{"compound": "GeSc2Te4", "space_group": "I-4m2", "system": "Al dopant on a Ge site (Al_{Ge}), substitution level 1/5", "method": "PET-OMat-S (machine-learned potential)", "substitutional energy [eV]": -0.19}
{"compound": "Nb2CSn MAX phase", "system": "P dopant on a C site (P_{C}), substitution level 1/8", "method": "MACE-MPA-0 (machine-learned potential)", "substitutional energy [eV]": 0.33}
{"compound": "MoPt2Si3", "space_group": "Pmc21", "system": "Ge dopant on a Si site (Ge_{Si}) (next to 1 Mo, 5 Pt and 2 Si), substitution level 1/12", "method": "PET-OMat-S (machine-learned potential)", "substitutional energy [eV]": 0.56}
{"compound": "Ga5AlN6", "space_group": "Cm", "system": "Si substituting for Ga (site 2 of 5), 1 in 20", "method": "DFT (r2SCAN)", "substitutional energy [eV]": 0.47}
{"compound": "GaAl5N6", "space_group": "P31m", "system": "O dopant on a N site (O_{N}) (site 2 of 3), substitution level 1/18", "method": "DFT (PBEsol)", "substitutional energy [eV]": -0.30}
{"compound": "Mg2BeZn2S5", "space_group": "R3m", "system": "As substituting for S (next to 1 Be and 3 Zn), 1 in 20", "method": "PET-OMat-S (machine-learned potential)", "substitutional energy [eV]": 2.45}
{"compound": "TiPtSe4", "space_group": "P-3m1", "system": "Sb substituting for Ti, 1 in 4", "method": "rev-vdW-DF2", "remark": "doubtful: it includes the strain energy of another functional's geometry", "substitutional energy [eV]": 2.90}
{"compound": "cubic antiperovskite potassium auride oxide", "system": "N dopant on an O site (N_{O}), substitution level 1/7", "method": "DFT (LDA)", "remark": "doubtful: it includes the strain energy of another functional's geometry", "substitutional energy [eV]": 5.24}
{"compound": "ScSnSe2I", "space_group": "I-4m2", "system": "Li dopant on a Sn site (Li_{Sn}), substitution level 1/5", "method": "DFT (PBEsol)", "remark": "doubtful: it includes the strain energy of another functional's geometry", "substitutional energy [eV]": -1.29}
{"compound": "W2SSe3", "space_group": "P3m1", "system": "As dopant on a Se site (As_{Se}) (site 2 of 3), substitution level 1/12", "method": "rev-vdW-DF2", "substitutional energy [eV]": 1.41}
{"compound": "manganese sulfide", "space_group": "R-3m", "system": "Fe dopant on a Mn site (Fe_{Mn}), substitution level 1/14", "method": "DFT (PBE)", "substitutional energy [eV]": 0.93}
{"compound": "NbWSe4", "space_group": "P-3m1", "system": "vanadium dopant on a W site, substitution level 1/6", "method": "MACE-MPA-0 (machine-learned potential)", "remark": "doubtful: it includes the strain energy of another functional's geometry", "substitutional energy [eV]": -0.41}
{"compound": "CaCuP", "space_group": "P63/mmc", "system": "Pd dopant on a Cu site (Pd_{Cu}), substitution level 1/8", "method": "SevenNet-l3i5 (machine-learned potential)", "substitutional energy [eV]": -0.44}
{"compound": "CdZnSeTe", "space_group": "P1", "system": "Ga substituting for Zn (next to 1 Se and 3 Te), 1 in 6", "method": "PET-MAD-S 1.6 (machine-learned potential)", "substitutional energy [eV]": 0.68}
{"compound": "In4Te2SeS", "space_group": "P3m1", "system": "Sb dopant on a S site (Sb_{S}), substitution level 1/4", "method": "rev-vdW-DF2", "remark": "doubtful: it includes the strain energy of another functional's geometry", "substitutional energy [eV]": 1.50}
{"compound": "chalcopyrite CuGaSe2", "space_group": "I-42d", "system": "Zn substituting for Ga, 1 in 8", "method": "DFT (PBE)", "substitutional energy [eV]": 0.17}